First-principles data

formula  case  functional  mean bond length dav of Al away from the domain wall [angstrom]  mean bond length dav of Mg away from the domain wall [angstrom]  mean bond length dav of Hf away from the domain wall [angstrom]  average aluminum bond length at the domain wall [angstrom]  average magnesium bond length at the domain wall [angstrom]  average hafnium bond length at the domain wall [angstrom]
the 180° domain wall on (11-20) in wurtzite Al0.833Mg0.083Hf0.083N  the armchair inversion boundary, one random arrangement of 240 sites  r²SCAN+rVV10  1.900  2.043  2.034  1.895  2.035  2.033